## Ni₇Mg (space group Fm-3m)
DFT (LDA) results
density of states within about 0.2 eV of the Fermi energy: 1.324 states/eV per atom
spin polarization around the Fermi energy: -58.55 %
largest on-site spin moment: 0.438 μB

## ThSF2 (space group Pmmn)
SCAN results
directionally averaged hole effective mass (harmonic mean): 0.610 m0

## Hg3Zn2Se2Te3 (space group Imm2)
Stillinger-Weber (force field) results
remark: without LO-TO splitting
top zone-centre optical mode: 307 cm^-1

## Hf4B2GeZn (space group P-6m2), on the lattice of Hf4C2GeZn
DFT (PBEsol) results
density of states within about 0.2 eV of the Fermi energy: 0.571 states/eV per atom

## Hg₃MgS₂Se₂ (space group Cmm2)
PBEsol+D3 results
remark: doubtful: the gap is so narrow that the bands may be crossed or inverted
calculated smallest direct gap: 0.050 eV

## Ta₃Pd (space group Pm-3n)
DFT (PBEsol) results
density of states within about 0.2 eV of the Fermi energy: 1.054 states/eV per atom
VRH shear modulus G: 94.93 GPa
Young's modulus (Voigt–Reuss–Hill average): 249.4 GPa
elastic constant C11: 432.7 GPa
elastic constant C12: 118.8 GPa
elastic constant C44: 66.98 GPa

## IrCu (space group Pm-3m)
optB86b-vdW results
density of states within about 0.2 eV of the Fermi energy: 1.587 states/eV per atom
mean carrier speed at the Fermi energy: 3.235 10⁵ m/s
spin polarization around the Fermi energy: -3.66 %
largest on-site spin moment: 0.434 μB

## VNbWRu₃ (space group P4mm)
PET-MAD-S 1.6 (machine-learned potential) results
elastic constant C44: 38.81 GPa
isotropic Poisson ratio (VRH): 0.381
polycrystalline longitudinal elastic wave velocity v_l: 4.977 km s⁻¹
S-wave velocity of the polycrystalline material: 2.185 km s⁻¹
Debye temperature derived from elastic moduli: 299.7 K

## Cu₂CdSnSe₄ (space group C2)
r2SCAN+rVV10 results
density of states within about 0.4 eV of the Fermi energy: 0.444 states/eV per atom

## SbNO (space group I2₁2₁2₁)
hybrid DFT (HSE06) results
mean atomic volume: 20.5 Å3/atom

## Mg₈TiSi₃O₁₆ (space group Pm)
DD-r2SCANH results
calculated energy gap: 8.34 eV

## ZrBi2Sb (space group Cmc21)
MACE-MPA-0 (machine-learned potential) results
B_0: 71 GPa